First-principles data

gas-phase EI fragmentation pathway Mg(SH)2 + e⁻ → [Mg(SH)]⁺ + SH + 2e⁻; r²SCAN-D4//ωB97X-D3(BJ) (remark: not checked against measurements); Eth (thermochemical, 0 K): 10.82 eV
aqueous-phase reaction of OH⁻ with SiH2(OH)-Si(OH)3 (Si cluster model) that breaks the Si-Si bond, with 3 extra explicit water molecules and 1 M etchant, via an associative route; ωB97M-V/SMD//B3LYP-D4 (remark: this method missed its lab check); complexation free energy at 25 °C (reactant complex minus separated reactants): -17.5 kJ mol⁻¹; free energy of TS1 with respect to the isolated reactants at 25 °C (Si–O formation with 2 H transfers): 15.5 kJ mol⁻¹; Gibbs free energy of the first intermediate (adduct) relative to the separated reactants at 25 °C: 4.5 kJ mol⁻¹; relative Gibbs energy of TS2 (Si-Si cleavage, 25 °C, separated reactants = 0): 28.6 kJ mol⁻¹; free energy of intermediate 2, with the bond cleaved and a new group on the centre, relative to the isolated reactants at 25 °C: -0.4 kJ mol⁻¹; Gibbs free energy of TS3 (H transfer) relative to the separated reactants at 25 °C: 3.4 kJ mol⁻¹
added ruthenium atom in amorphous SiO2 with OH/Si = 1/6, net charge +2, mean of per-cell minimum-energy sites; r²SCAN (remark: the glass is a bond-switching model); QTAIM charge of Ru: 1.37 e; total spin moment M_tot: 3.3 μB
O-adsorbed diamond(100) (θ = 15.8 O/nm², clean starting surface: 2×1, symmetric dimers), reaction O(g) → O(surface), lateral cell area of 1.01 nm²; r²SCAN+rVV10 (remark: this method missed its lab check on metals; a rebuilt layer, which a real surface needn't reach; r2SCAN+rVV10's magnetism here may be an artefact); mean differential reaction energy over the range from zero to this coverage: -5.85 eV